DFT results

Within DFT (r2SCAN), Li2AgLaCl6 (space group R3) is found to have a distance to the next valence band of 0.00 eV. Within DFT (r2SCAN), PbGa2S4 (space group Fddd) is found to have a distance to the next valence band of 0.00 eV. K2NaGaAs2 (space group Ibam) was studied in r2SCAN+rVV10, where its distance to the next valence band equals 0.05 eV. Na2PdSe2 (space group Immm) was studied in DFT (r2SCAN), where its distance to the next valence band equals 0.15 eV. Cs2TlRh3F12 (space group R-3m) was studied in DFT (r2SCAN), where its distance to the next valence band equals 0.10 eV. Rb2CeAg2Se4 (space group C2/m) was studied in r2SCAN+rVV10, where its distance to the next valence band equals 0.37 eV. rhombohedral sodium niobium oxide (space group R3c) was studied in DFT (r2SCAN), where its distance to the next valence band equals 0.00 eV. Within r2SCAN+rVV10, Rb2BeTe2 (space group Ibam) is found to have a distance to the next valence band of 0.07 eV.